Computed values

[r²SCAN+U] Rb4ScCr2F12 in Cm: total magnetic moment per atom = 0.0 μB/atom
[r²SCAN+U] ZrSnF6 in R-3: crystallographic density Dx = 3.27 g cm⁻³, E_hull (compound itself excluded from the hull) = 82 meV atom⁻¹; vs experiment: ZrSnF6 (phase not stated): density 4.21 g/cm³ (298 K)
[r2SCAN] monoclinic K2Mn4S5 in C2/m: V/N = 25 Å³ per atom
[r2SCAN] rhombohedral BaO9Sr2W2 in R-3m: formation energy from the elements = -2.9 eV per atom